At the PBEsol on r2SCAN geometries level, one impact of a neutral 50 eV Ar atom on initially bare Si(100), with buckled dimers (p(2×2)), after adding 10.2 Cl per nm² (incident along the normal, aimed at a point 0.1 Å from the highest atom, which is Cl, on a line that passes 0.10 Å from Cl 1.0 Å above the top and 1.68 Å from Si at the top, slab at 0 K) (remark: not checked against measurements; not converged with the k-mesh; a longer run might end differently; one trajectory, not a mean) shows a net impact-induced energy change after slab relaxation, counting departed species at rest and taking the unimpacted slab plus free projectile as zero of 6.25 eV.